HSE06 on r2SCAN+rVV10 geometries gives layered hexagonal (held flat) AlN with Y on 33.3% of the cation sites (clamped to the wurtzite phase's (0001) plane at 0% biaxial strain, one quasi-random Al32Y16N48 cell) (remark: not checked against measurements) an E_VBM − E_VBM(wurtzite film), aligned at the anions of 0.75 eV and an E_CBM − E_CBM(wurtzite film), aligned at the anions of -0.40 eV.